DFT results

PW91 run on WHfS4, 2D sheet finished: work function = 6.15 eV
DFT-PBE run on iron monoselenide, 2D sheet, -2% uniaxial strain along the shortest lattice vector (remark: doubtful) finished: work function = 4.35 eV
DFT-PBEsol run on YCI, 2D sheet, +2.25% uniaxial strain along the shortest lattice vector finished: work function = 4.43 eV
DFT (r2SCAN) run on NbWSe4, sheet, on the lattice of NbWS4 finished: work function = 5.51 eV